First-principles data

Formula  Symmetry  Method  net magnetization [Bohr magnetons per atom]
Co2 Hf1 Zr1  Cmcm, No. 63  r2SCAN  0.49
Np1 S8 Tl3 U3  R3̄m, No. 166  r²SCAN+rVV10  0.80
Bi1 Na4 Np3 S8  R3̄m, No. 166  r2SCAN  0.75
CoNiP  F-43m  r2SCAN  0.00